DFT results

compound	space group	system	functional	result
HfTi2Ge2	P4/mbm	neutral Hf vacancy, 30-atom cell	r2SCAN meta-GGA	average outward displacement of the defect's nearest neighbors -0.077 Å; largest displacement magnitude among host-lattice atoms 0.121 Å
Cd2ZnSe3	P3m1, #156	(11-20) surface, 8.4 Å thick film	MACE-MPA-0 (machine-learned potential)	surface energy γ 0.2 J/m^2